Calculated properties

| formula | case | theory | remark | defect level (-1/-2) above EV of a-Hf0.5Zr0.5O2 [eV] |
|---|---|---|---|---|
| interstitial H near the interface of amorphous Hf0.5Zr0.5O2 on amorphous SiO2 | 4.5 Å into the amorphous Hf0.5Zr0.5O2 from interface 1, bonded to 1 O at charge +2, bonded to 1 Hf + 1 Zr at charge -2 | TASK | one site in one model; the glass itself may hold the carrier; its depth differs with its charge; the same calculation in HSE06 missed its lab check | 4.56 |